First-principles data

compound, case, method, remark, etch product desorption energy [eV]
β-PbF2(111), "reaction Pb(NH3)2* + 2 F* → Pb vacancy + PbF2(NH3)2(g) at a top Pb atom (originally bonded to 7 F), 1.35 nm² cell", rev-vdW-DF2//r²SCAN+rVV10, not checked against measurements; a state may be metastable; the vacancy's form may be peculiar to r2SCAN+rVV10, 2.66